Simulation summary

BiRuO3 (R3c), -1.2% uniaxial strain along [0001] by DFT-r2SCAN -> average Poisson strain 0.254 %
PdNi7Si8 (Cm), -3% biaxial strain in the (001) plane, other dimensions held by DFT-PBEsol -> ⟨dNN⟩ 2.242 Å, minimum first-shell distance around Ni 2.212 Å, maximum distance from Ni to its first-shell neighbors 2.684 Å
cadmium aluminum tin oxide CdAl₂SnO₆ (P-3m1), (0001)-plane biaxial strain: +0.75% by r2SCAN+D3(BJ) -> minimum optical phonon frequency ω_min at the Γ point (imaginary modes negative) 57.64 cm⁻¹
Pr₂CN₂O₂ (P-3m1), uniaxial strain ∥ [11-20]: +1.5% by DFT-PBEsol -> average Poisson strain -0.432 %